PBE0-D3(BJ) run on gaseous NiCl2(NMe3) finished: R(Ni-Cl), central atom-ligand = 2.132 Å, R(Ni-N), central atom-ligand = 2.042 Å, partial charge on the central Ni from IAO population analysis = 1.14 e, atoms-in-molecules (AIM) charge of the central Ni atom = 1.08 e
ωB97X-D3(BJ) run on transition state of the gas-phase protolysis Ni(tmeda)Cl2 + HI → Ni(tmeda)ClI + HCl, triplet path; tmeda: tetramethylethylenediamine finished: interatomic distance R(Ni-Cl) of the cleaving bond = 2.41 Å, Ni–Cl Mayer BO (bond being broken) = 0.51, interatomic distance R(H-I) of the cleaving bond = 1.84 Å, H–I Mayer BO (bond being broken) = 0.53, r(Ni–I) for the bond being formed = 2.83 Å, Mayer bond order of the developing nickel–iodine bond = 0.46
ωB97X-D3(BJ) run on transition state of the gas-phase silylation Ni(tmeda)Cl2 + Si2H6 → Ni(tmeda)(SiH3)Cl + SiH3Cl, singlet path; tmeda: tetramethylethylenediamine finished: interatomic distance R(Ni-Cl) of the cleaving bond = 2.33 Å, Ni–Cl Mayer BO (bond being broken) = 0.37, Si–Si distance of the bond being broken = 3.40 Å, Mayer bond index of the cleaving Si–Si bond = 0.04, r(Ni–Si) for the bond being formed = 2.22 Å, Mayer bond order of the developing nickel–silicon bond = 0.93
ωB97X-D3(BJ) run on the gas-phase protolysis Ni(tmeda)Cl2 + HCOOH → Ni(tmeda)(HCOO)Cl + HCl, tmeda: tetramethylethylenediamine finished: length of the reacting Ni–Cl bond in the first reactant = 2.21 Å, Mayer bond order of the reacting Ni-Cl bond in the first reactant = 0.83, first reactant's Hirshfeld charge on nickel = 0.28 e, length of the reacting H–O bond in the second reactant = 0.97 Å, Mayer bond index for the H-O bond that reacts in the second reactant = 0.95
ωB97X-D3(BJ) run on an intermediate of the gas-phase ligand exchange NiCl2 + BH3 → NiHCl + BH2Cl, triplet, with both the old and the new bonds finished: interatomic distance R(Ni-Cl) for the bond cleaved during the reaction = 2.37 Å, Mayer bond order of the Ni–Cl bond broken in the reaction = 0.43, interatomic distance R(B-H) for the bond cleaved during the reaction = 1.28 Å, Mayer bond order of the B–H bond broken in the reaction = 0.68, Ni–H distance (bond formed in the reaction) = 1.77 Å, Ni-H Mayer bond order (bond formed by the reaction) = 0.31
ωB97X-D3(BJ) run on the gas-phase ligand exchange Ni(CH2CHCH2)Cp + AlCl3 → Ni(CH2CHCH2)Cl + AlCpCl2 finished: interatomic distance R(Ni-Cl) of the newly created bond in the first product = 2.08 Å, Ni–Cl Mayer bond order in the first product (new bond) = 0.92, Ni Hirshfeld charge (first product) = 0.16 e, Al-C distance (new bond, second product) = 2.19 Å, Mayer bond order of the new Al-C bond in the second product = 2.18, Hirshfeld charge at the Al center of the second product = 0.46 e
ωB97X-D3(BJ) run on pre-reaction complex of the gas-phase ligand exchange NiCl2 + Si2H6 → NiHCl + SiH3SiH2Cl, triplet spin state finished: interatomic distance R(Ni-Cl) for the bond cleaved during the reaction = 2.19 Å, Mayer bond order of the Ni–Cl bond broken in the reaction = 0.84, interatomic distance R(Si-H) for the bond cleaved during the reaction = 1.53 Å, Mayer bond order of the Si–H bond broken in the reaction = 0.71, Ni–H distance (bond formed in the reaction) = 1.84 Å, Ni-H Mayer bond order (bond formed by the reaction) = 0.25
ωB97X-D3(BJ) run on the gas-phase ligand exchange NiCp2 + AlCl3 → NiCpCl + AlCpCl2 finished: interatomic distance R(Ni-Cl) of the newly created bond in the first product = 2.10 Å, Ni–Cl Mayer bond order in the first product (new bond) = 1.02, Ni Hirshfeld charge (first product) = 0.26 e, Al-C distance (new bond, second product) = 2.19 Å, Mayer bond order of the new Al-C bond in the second product = 2.18, Hirshfeld charge at the Al center of the second product = 0.46 e
ωB97X-D3(BJ) run on transition state of the gas-phase protolysis Ni(tmeda)Cl2 + HCOOH → Ni(tmeda)(HCOO)Cl + HCl, triplet path; tmeda: tetramethylethylenediamine finished: interatomic distance R(Ni-Cl) of the cleaving bond = 2.83 Å, Ni–Cl Mayer BO (bond being broken) = 0.22, interatomic distance R(H-O) of the cleaving bond = 1.66 Å, H–O Mayer BO (bond being broken) = 0.10, r(Ni–O) for the bond being formed = 2.03 Å, Mayer bond order of the developing nickel–oxygen bond = 0.57
ωB97X-D3(BJ) run on the transition state of the gas-phase silylation NiCl2 + SiH4 → Ni(SiH3)Cl + HCl, triplet path finished: interatomic distance R(Ni-Cl) of the cleaving bond = 2.37 Å, Ni–Cl Mayer BO (bond being broken) = 0.51, interatomic distance R(H-Si) of the cleaving bond = 2.14 Å, H–Si Mayer BO (bond being broken) = 0.17, r(Ni–Si) for the bond being formed = 2.39 Å, Mayer bond order of the developing nickel–silicon bond = 0.76
ωB97X-D3(BJ) run on product complex (PC) for the abstraction NiCl2(g) + SiH3(g) → NiCl(g) + SiH3Cl(g), in the doublet electronic state finished: interatomic distance R(Ni-Cl) for the bond cleaved during the reaction = 3.71 Å, Mayer bond order of the Ni–Cl bond broken in the reaction = 0.00, Si–Cl distance (bond formed in the reaction) = 2.02 Å, Si-Cl Mayer bond order (bond formed by the reaction) = 1.23
ωB97X-D3(BJ) run on gaseous NiCl(OH)⁺, quartet, cation of: chloro(hydroxo)nickel finished: distance between the nickel and chlorine atoms = 2.046 Å, distance between the nickel and oxygen atoms = 1.683 Å, bond angle ∠(Cl–Ni–O) = 168 degrees
ωB97X-V run on reactant complex of the gas-phase silylation Ni(tmeda)Cl2 + Si2H6 → Ni(tmeda)(SiH3)Cl + SiH3Cl, triplet; tmeda: tetramethylethylenediamine finished: interatomic distance R(Ni-Cl) for the bond cleaved during the reaction = 2.26 Å, Mayer bond order of the Ni–Cl bond broken in the reaction = 0.76, scissile Si–Si bond distance = 2.35 Å, Mayer index for the Si–Si bond that undergoes scission = 0.93, Ni–Si distance (bond formed in the reaction) = 3.27 Å, Ni-Si Mayer bond order (bond formed by the reaction) = 0.08
ωB97X-D3(BJ) run on reactant complex of the gas-phase abstraction Ni(tmeda)Cl2 + CH3 → Ni(tmeda)Cl + CH3Cl, doublet; tmeda: tetramethylethylenediamine (remark: spin-contaminated) finished: interatomic distance R(Ni-Cl) for the bond cleaved during the reaction = 2.23 Å, Mayer bond order of the Ni–Cl bond broken in the reaction = 0.80, C–Cl distance (bond formed in the reaction) = 2.88 Å, C-Cl Mayer bond order (bond formed by the reaction) = 0.03
ωB97X-D3(BJ) run on gas-phase ligand-exchange reaction Ni(CH2CHCH2)2 + SiH2Cl2 → Ni(CH2CHCH2)Cl + SiH2ClCH2CHCH2 finished: interatomic distance R(Ni-Cl) of the newly created bond in the first product = 2.08 Å, Ni–Cl Mayer bond order in the first product (new bond) = 0.92, Ni Hirshfeld charge (first product) = 0.16 e, Si-C distance (new bond, second product) = 1.87 Å, Mayer bond order of the new Si-C bond in the second product = 1.05, Hirshfeld charge at the Si center of the second product = 0.34 e
ωB97X-D3(BJ) run on the reactant complex of the gas-phase abstraction Ni(tmeda)Cl2 + H → Ni(tmeda)Cl + HCl, doublet; tmeda: tetramethylethylenediamine finished: interatomic distance R(Ni-Cl) for the bond cleaved during the reaction = 2.19 Å, Mayer bond order of the Ni–Cl bond broken in the reaction = 0.85, H–Cl distance (bond formed in the reaction) = 2.40 Å, H-Cl Mayer bond order (bond formed by the reaction) = 0.04